Simulation summary

amorphous InGaZnO4 with 6.9 OH per nm², gain peak (mostly the O-H stretch of OH bonded to Al and In) in the infrared difference spectrum (after less before, reacting groups only, field normal to the surface, 20 cm-1 line width) of the step O-H* + O-AlCl2* → (O)2AlCl* + HCl (earlier: AlCl3 monomer binds at O-H and loses Cl as HCl), 1.2 nm² cell / r2SCAN+rVV10 (remark: such values missed their lab check in r2SCAN+rVV10; one small patch, and a learned potential made the glass; other bonds also changed, which the equation doesn't show; the product may have lower forms) / ω$_{harm}$: 3831 cm-1
baddeleyite (ZrO$_2$), Ta-Si pair (TaZr–SiZr), charge +1, C1 symmetry, local vibrational mode: the highest of 2, mainly a stretch of O-Si / HSE06 at r2SCAN's lattice (remark: its lab check passed, but had no case like this) / harmonic vibrational wavenumber: 941 cm-1